DFT results

Formula & Symmetry & System & Method & Remark & Result \\
\hline
Mg3Zr4 & P63/m & Al substituting for Mg, 1 in 12 & DFT (r2SCAN) & - & density of electronic states g(E) within roughly 0.4 eV on either side of the Fermi level 0.773 states/eV per atom \\
Sc$_{4}$Cu$_{2}$ZnAl(11$\bar{2}$0) & #166 & slab thickness = 4.6 Å & DFT (PBEsol) & - & specific surface energy 1.41 J/m2 \\
MgZnIn & - & (11$\bar{2}$0) slab, about 9 Å thick, with tin in place of the outermost indium & hybrid DFT (HSE06) & - & calculated electronic band gap 0.00 eV \\
LaIrZn & #157 & - & DFT (r2SCAN) & - & density of electronic states g(E) within roughly 0.4 eV on either side of the Fermi level 0.476 states/eV per atom \\
Ir$_{4}$Al(001) & #87 & slab thickness = 9.6 Å & DFT (LDA) & doubtful: it includes the strain energy of another functional's geometry & specific surface energy 3.23 J/m2 \\
RhSn$_{2}$ & #140 & Si$_{\mathrm{Rh}}$, sublattice concentration 1/8 & MS1 & - & density of electronic states g(E) within roughly 0.4 eV on either side of the Fermi level 0.417 states/eV per atom \\
Ta3ReSe8 & Imm2 & neutral Re on the Ta site (Re_Ta) (site 2 of 2), simulation box of 24 atoms & r2SCAN+rVV10 & - & mean outward NN displacement Δr around the defect -0.047 Å; greatest distance moved by any host atom 0.083 Å \\
Ti$_{4}$Fe$_{2}$As$_{3}$ & #38 & - & DFT (r2SCAN) & - & density of electronic states g(E) within roughly 0.2 eV on either side of the Fermi level 0.587 states/eV per atom; spin polarization near the Fermi level -31.14 %; maximum local spin moment 2.242 Bohr magnetons \\
Fe$_{3}$Pt$_{4}$Ni$_{2}$ & #12 & - & AM05 & - & net magnetization 1.28 μB per atom \\
Nb$_{2}$VC$_{2}$ & #127 & - & r2SCAN-L & - & E$_{f}$ -0.38 eV/atom \\
YAgS$_{2}$ & #156 & - & hybrid DFT (HSE06) & - & m$_{e}$* 0.91 m₀ \\
MgPb$_{2}$Sn$_{2}$S$_{5}$(11$\bar{2}$0) & #160 & slab thickness = 4.0 Å & DFT (PBEsol) & - & ionization potential (IP) 4.98 eV \\
Mn$_{2}$RuSn(110) & #216 & slab thickness = 8.6 Å & DFT (PBEsol) & doubtful & work function φ 4.46 eV \\
Cu2ZnPbSe4 & Fmm2 & - & DFT (PBEsol) & - & mean atomic volume 23.4 Å³/atom \\
Hf$_{4}$PdCu & #123 & - & DFT (r2SCAN) & - & length of lattice vector a 3.197 Å; c 11.10 Å; crystallographic density D$_{x}$ 12.93 g cm⁻³; mean nearest-neighbour (NN) spacing 2.858 Å; shortest nearest-neighbor distance 2.839 Å \\
FeNiPt$_{5}$ & #44 & - & DFT (PBEsol) & - & crystallographic density D$_{x}$ 18.44 g cm⁻³; mean nearest-neighbour (NN) spacing 2.658 Å; length of lattice vector a 2.706 Å; unit-cell parameter b 3.779 Å; c 19.19 Å; mean separation ⟨d⟩ between nickel and its 12 closest neighbors 2.690 Å \\
Ca$_{2}$Pd$_{3}$(100) & #127 & slab thickness = 3.5 Å & DFT (PBEsol) & - & specific surface energy 1.05 J/m2 \\
Ba$_{2}$CoZnN & #123 & Ga$_{\mathrm{Co}}$, sublattice concentration 1/6 & DFT (PBEsol) & - & density of electronic states g(E) within roughly 0.4 eV on either side of the Fermi level 0.621 states/eV per atom \\
HfZr$_{2}$Rh$_{3}$ & #71 & - & DFT (PBEsol) & - & bulk modulus K 183 GPa \\
ZrMnGe & - & (001) slab, thickness ≈ 14 Å, indices referred to the ordered cell, Ta substituted for the outermost Zr & hybrid DFT (HSE06) & doubtful & work function φ 3.89 eV \\
Ba$_{3}$YSb$_{3}$ & #15 & Sr$_{\mathrm{Ba}}$ (4-fold site), sublattice concentration 1/12 & SevenNet-l3i5+D3(BJ) (machine-learned potential) & - & substitutional energy 0.06 eV \\
CaIn6Sn & P4/mmm & neutral In vacancy (site 2 of 2), 32-atom cell, from the pure elements & hybrid DFT (HSE06) & doubtful: it includes the strain energy of another functional's geometry & ΔE$_{f}$ 0.60 eV \\
Ti$_{5}$CuSb$_{2}$ & #15 & - & DFT (r2SCAN) & - & density of electronic states g(E) within roughly 0.4 eV on either side of the Fermi level 1.063 states/eV per atom \\
Ca$_{3}$Pd$_{2}$Au & #65 & C$_{\mathrm{i}}^{0}$, 24-atom supercell, referenced to the pure elements & hybrid DFT (HSE06) & doubtful: it includes the strain energy of another functional's geometry & ΔE$_{f}$ 2.42 eV \\